| Compound | Symmetry | Theory | Shear modulus μ [GPa] | Modulus of elasticity [GPa] |
|---|---|---|---|---|
| CoNa2N | P-3m1, no. 164 | DFT (r2SCAN) | 28 | 72 |
| Hf17Pd6Cu2 | I4/mmm | DFT-PBEsol | 57 | 151 |
| Fe2Tb3Si3 | Cmcm, no. 63 | DFT (r2SCAN) | 60 | 148 |
| W3Al2N6 | Cmcm, no. 63 | DFT (r2SCAN) | 113 | 292 |